Simulation summary

Hf2TiS2Se4 in P3m1 | rMS-RPBEl (remark: doubtful: the gap is so narrow that the bands may be crossed or inverted) | calculated lowest direct bandgap: 0.361 eV
gamma-TiAl in P4/mmm, +1.5% uniaxial strain parallel to [110] | r2SCAN | average transverse strain: -0.438 %
Rh7Si in Fm-3m | PBEsol | minimum optical phonon frequency ω_min at the Γ point (imaginary modes negative): 41.06 cm^-1
Ge2SSe in Pmn21, (010) plane strained biaxially by +1.6%, remaining dimensions unchanged | LDA (remark: doubtful: it relaxed to a cell whose proportions differ from the given one's by over 8%) | average electron effective mass: 0.20 m_0
MgCd3SeTe3 in Cm | HLE17 | average electron effective mass: 0.16 m_0
Fe2TlTe3 in Cmcm | r2SCAN | near-Fermi-level density of states (DOS, window half-width ≈ 0.4 eV): 0.519 states/eV per atom | spin polarization near the Fermi level: 18.63 % | largest single-site spin moment (m_max): 2.722 Bohr magnetons
Cd4ZnS4Te in Imm2 | PBEsol | Voigt–Reuss–Hill shear modulus: 17.57 GPa | polycrystalline Young's modulus (Hill): 47.96 GPa | ν (Hill average): 0.365 | polycrystalline P-wave velocity: 4.040 km/s | speed of sound (shear waves, polycrystal): 1.862 km/s
Ag3Cu2NiIn2 in R3m, 15 GPa | r2SCAN | volumetric strain: -9.595 %